DFT results

formula; space group; method; N(E) within ~0.4 eV of EF [states/eV per atom]
ZrTa3Si4Te4; I4mm; LDA; 0.397